DFT results

| compound | space group | system | method | remark | result |
|---|---|---|---|---|---|
| polar orthorhombic HfO₂ | No. 29 | N substitutional on O neighboring a Mg substitutional on Hf, charge +2, spin 1/2, on the O site with 3 Hf at a mean 2.10 Å, about C1 symmetry, nucleus: Hf with 6 O at 2.05 to 2.22 Å and 1 N at 2.31 Å, 2.31 Å from the atom with the most spin | r²SCAN on HSE06 geometries | the electron may be partly the host's own | Voronoi atomic spin population ρ 0.006 electrons |
| a free-standing (100) film of 7 cation layers cut from rock salt (Fm-3m) MgO | - | 3×3 cell, bare, doped with 1 Be for Mg per 79 Å² cell, dopants in the outermost cation layer | r²SCAN on r²SCAN+rVV10 geometries | the same calculation in r2SCAN+rVV10 missed its lab check | energy change on moving Be from the film's middle to the site, negative if favorable -0.221 eV per Be |
| amorphous In-Zn oxide (In:Zn = 1:1) | - | O atom (bonded to 2 In and 1 Zn; to 3 In and 1 Zn without the defect; 1.64 Å from the defect) at interstitial H (charge -1; as a hydroxyl; nearest metals In at 2.6 Å, Zn at 2.6 Å, In at 2.6 Å, In at 2.9 Å and Zn at 2.9 Å) | r²SCAN | such values missed their lab check; a learned potential made the glass; metals trap two of the electrons, and in HSE06 such forms are almost never as stable as charge +1; includes a lasting rearrangement of the glass | ¹⁷O quadrupole coupling constant (C_Q) 2.25 MHz; asymmetry ηQ of the quadrupole coupling tensor 0.13 |
| clean Ru(0001) | - | surface Ru atom (bonded to H and 9 Ru; level with the adsorbate-free surface's top heavy atom) beside intact adsorbed SiH2(NEt2)2, θ = 0.63 nm⁻² | r²SCAN+rVV10 | at best metastable, as a reacted form is lower | bond distance R(Ru–H) 1.97 Å; min. Ru-Ru bond distance 2.58 Å; longest Ru–Ru bond length 2.73 Å |
| aqueous species GeOF₂²⁻ | - | S = 0 state in trigonal-pyramidal geometry | ωB97M-V/SMD//B3LYP-D4 with no outer waters | - | Wiberg bond order of the Ge–F bond 0.45; Ge–O(oxo) WBI 1.11 |
| amorphous In-Zn-O with In:Zn = 2:1 | - | In atom (bonded to 5 O; to 6 O without the defect; 2.54 Å from the defect) at interstitial H (charge -1; as H on metal; nearest metals In at 1.9 Å, In at 1.9 Å, In at 2.5 Å, In at 3.1 Å and In at 3.4 Å) | r²SCAN | such values missed their lab check, which had only other elements; a learned potential made the glass; the structure isn't a minimum in HSE06; usually not the lowest form at this charge; includes a lasting rearrangement of the glass | ¹¹⁵In C_Q -263 MHz; asymmetry ηQ of the quadrupole coupling tensor 0.63 |
| amorphous In-Ga-Zn oxide (In:Ga:Zn = 1:3:6) | - | O atom (bonded to 2 Ga and 1 Zn; 3.32 Å from the defect) at two interstitial H from a split H2 (charge 0; as one H on metal and a hydroxyl; the metals nearest to either H are Zn at 1.7 Å, Zn at 1.8 Å, Ga at 2.3 Å, Zn at 2.5 Å and In at 2.7 Å) | LAK on r²SCAN geometries | such values missed their lab check; a learned potential made the glass | ¹⁷O quadrupole coupling constant (C_Q) 5.00 MHz |
| a Si dangling bond (backed by three C) with N in place of the Si near the interface of SiO2 on the polar faces of 4H-SiC (model 3) | - | 0.7 Å into the 4H-SiC from interface 1, the Si face, (0001), of 4H-SiC against SiO2 | r²SCAN | one site in one model; the same calculation in HSE06 missed its lab check | thermodynamic transition level ε(+1/0) relative to the 4H-SiC valence band maximum 0.49 eV |
| WF6 adsorbed on bare monoclinic ZrO2(001) | - | coverage 0.93 per nm², intact | r²SCAN+rVV10 | the surface is metastable, as it has a lower form; at best metastable, as a reacted form is lower in r2SCAN+rVV10; a bond of the surface opens | shortest F(adsorbate)-Zr(surface) bond length 2.24 Å; shortest W(adsorbate)-O(surface) bond length 1.76 Å; largest W-F bond length change, adsorbed minus free molecule 0.237 Å |
| strontium-doped HfO₂, antipolar orthorhombic phase (Pbca), 3.12% of cation sites doped, 1.56% of oxygen sites vacant as compensation | - | in-plane lattice fixed to the polar phase's (001) plane at +2% biaxial strain, most stable orientation of this phase, one Hf₃₁SrO₆₃ special quasirandom structure | r²SCAN+rVV10 | not checked against measurements | energy relative to the polar orthorhombic Pca2_1 film -33.2 meV per formula unit |
| Q³ α-cristobalite SiO₂(101) surface (4.9 SiOH nm⁻²) | - | band of the Si-O stretch of OH bonded to Si (mixed with the motion of the slab's own bonds; 3 modes per cell) at the reacting site after the step Ga-O-H* + HfCl4 → Ga-O-HfCl3* + HCl (earlier: GaMe3 binds at O-H and loses Me as CH4, then H2O replaces the grafted group's Me with OH, releasing CH4 (twice)), 1.6 nm² surface cell | rev-vdW-DF2 | the product may have lower forms | mean bond distance of the stretching bonds 1.639 Å |
| a 3-atom Zn cluster on monolayer 1T-HfS2 | - | lowest heaped or upright form | r²SCAN+rVV10 | - | shortest intracluster Zn–Zn distance 2.39 Å; distance to the nearest surface S atom 2.43 Å; overall charge state of the cluster from Bader charge analysis 0.88 e; net Hirshfeld spin moment of the cluster 0.5 μ_B; cluster–support adhesion energy, E_adh (gas-phase cluster fixed in the adsorbed geometry as reference, positive for binding) 1.36 eV |